## V_O–NH complex near the a-SiO₂/a-InGaZnO₄ interface (model 2), 2.3 Å into the amorphous InGaZnO4 from interface 1
r2SCAN results
remark: one site in one model; the defect moves or rebonds away from this site; an unsure charge correction; a lower structure may be missing; the passivant doesn't stay bonded at the defect; includes a wider rearrangement of the stack; not checked against measurements
binding energy of NH relative to the isolated radical (Fermi energy at the a-InGaZnO₄ valence-band maximum, positive if favourable): 4.11 eV